DFT results

Q: What does RPBE give for an ordered alloy with Fe on 1 of 16 Mo sites in Mo in Im-3m (neutral Mo15Fe cell of symmetry Pm-3m, in tension along [100], other stresses relaxed)?
A: The true tensile stress (at 1% tensile strain) is 3.28 GPa, the true tensile stress (at 2.5% tensile strain) is 7.79 GPa, the true tensile stress (at 5% tensile strain) is 14.3 GPa, the true tensile stress (at 7.5% tensile strain) is 19.6 GPa, the true tensile stress (at 10% tensile strain) is 23.1 GPa and the true tensile stress (at 11.2% tensile strain) is 24.0 GPa.

Task: estimate the RPBE result for RuSi in Pm$\bar{3}$m, no. 221 (stretched along [221], otherwise unconstrained).
Answer: true tensile stress (at 1% tensile strain) 1.90 GPa, true tensile stress (at 2.5% tensile strain) 4.75 GPa and true tensile stress (at 5% tensile strain) 9.06 GPa

Task: estimate the PBEsol result for PdSi in Pnma, no. 62 (MnP structure with b < a < c, under uniaxial tensile stress in the [100] direction) (remark: past the first instability in r2SCAN).
Answer: true tensile stress (at 15% tensile strain) 12.1 GPa, true tensile stress (at 17.5% tensile strain) 13.6 GPa, true tensile stress (at 20% tensile strain) 14.6 GPa, true tensile stress (at 21.4% tensile strain) 14.8 GPa, true tensile stress (at 22% tensile strain) 14.8 GPa and true tensile stress (at 22.5% tensile strain) 14.7 GPa

Q: What does r2SCAN give for AuSn in P6$_{3}$/mmc, no. 194 (NiAs-type, uniaxial tension along [0001], other stress components relaxed)?
A: The true tensile stress (at 1% tensile strain) is 1.02 GPa, the true tensile stress (at 2.5% tensile strain) is 2.32 GPa, the true tensile stress (at 5% tensile strain) is 3.71 GPa, the true tensile stress (at 6.2% tensile strain) is 3.96 GPa, the true tensile stress (at 6.6% tensile strain) is 3.97 GPa and the true tensile stress (at 7.5% tensile strain) is 3.91 GPa.

Q: What does RPBE give for Ti$_{2}$AlC in P6$_{3}$/mmc, no. 194 (MAX phase, uniaxial tension along [0001], all other stress components relaxed)?
A: The true tensile stress (at 15% tensile strain) is 22.2 GPa, the true tensile stress (at 17.5% tensile strain) is 23.2 GPa, the true tensile stress (at 20% tensile strain) is 23.9 GPa, the true tensile stress (at 22.5% tensile strain) is 23.9 GPa, the true tensile stress (at 25% tensile strain) is 23.7 GPa and the true tensile stress (at 27.5% tensile strain) is 22.7 GPa.

Task: estimate the RPBE result for an ordered alloy with Mo substituting for 1 of 8 Ti atoms in TiN in Fm$\bar{3}$m, no. 225 (neutral Ti7MoN8 cell of symmetry Fm-3m, in tension along [100], other stresses relaxed).
Answer: true tensile stress (at 15% tensile strain) 28.0 GPa and true tensile stress (at 17.5% tensile strain) 27.0 GPa

Q: What does r2SCAN give for ZrN in Fm-3m (under a constant hydrostatic pressure of 4 GPa, in tension along [111], other stresses relaxed, stress and strain counted from the hydrostatic state)?
A: The true tensile stress (at 15% tensile strain) is 49.3 GPa, the true tensile stress (at 17.5% tensile strain) is 56.9 GPa and the true tensile stress (at 20% tensile strain) is 63.9 GPa.

Q: What does r2SCAN give for an ordered alloy with As on 1 of 16 Cu sites in Cu in Fm-3m (neutral Cu15As cell of symmetry Im-3m, in tension along [110], other stresses relaxed)?
A: The true tensile stress (at 1% tensile strain) is 1.29 GPa, the true tensile stress (at 2.5% tensile strain) is 2.75 GPa, the true tensile stress (at 5% tensile strain) is 4.25 GPa, the true tensile stress (at 6.2% tensile strain) is 4.66 GPa, the true tensile stress (at 7.5% tensile strain) is 4.79 GPa and the true tensile stress (at 8.8% tensile strain) is 4.67 GPa.

Q: What does RPBE give for Ni in Fm$\bar{3}$m, no. 225 (stretched along [211], otherwise unconstrained) (remark: past the first instability in PBEsol)?
A: The true tensile stress (at 10% tensile strain) is 16.9 GPa, the true tensile stress (at 12.5% tensile strain) is 19.1 GPa, the true tensile stress (at 15% tensile strain) is 20.5 GPa, the true tensile stress (at 17.5% tensile strain) is 21.3 GPa, the true tensile stress (at 20% tensile strain) is 21.4 GPa and the true tensile stress (at 22.5% tensile strain) is 20.9 GPa.

Q: What does PBEsol give for GaSb in F-43m (under a constant hydrostatic pressure of 4 GPa, in tension along [111], other stresses relaxed, stress and strain counted from the hydrostatic state)?
A: The true tensile stress (at 15% tensile strain) is 12.5 GPa, the true tensile stress (at 17.5% tensile strain) is 13.3 GPa, the true tensile stress (at 20% tensile strain) is 13.6 GPa, the true tensile stress (at 22.5% tensile strain) is 13.5 GPa and the true tensile stress (at 25% tensile strain) is 12.6 GPa.

Task: estimate the r2SCAN result for Ru in Fm$\bar{3}$m, no. 225 (relaxed [111] tensile loading at a fixed hydrostatic pressure of −2 GPa, stress and strain measured from equilibrium at that pressure).
Answer: true tensile stress (at 1% tensile strain) 5.78 GPa and true tensile stress (at 2.5% tensile strain) 13.9 GPa

Q: What does RPBE give for TiAl in P4/mmm, no. 123 (L1₀, constrained uniaxial strain normal to (110), lateral strains zero) (remark: past the first instability in r2SCAN)?
A: The true tensile stress (at 30% tensile strain) is 18.0 GPa, the true tensile stress (at 33% tensile strain) is 17.9 GPa, the true tensile stress (at 36% tensile strain) is 17.8 GPa, the true tensile stress (at 39% tensile strain) is 17.7 GPa and the true tensile stress (at 42% tensile strain) is 17.7 GPa.